Simulation summary

We ran DFT-r2SCAN on Al1 Au1 Te2(11-20) [P3m1, no. 156] (8.8 Å film) and found that its ionisation energy is 5.41 eV.
We ran DFT-PBEsol on gamma-TiCu(101) (16.6 Å film) and found that its E_vac − EF is 4.37 eV.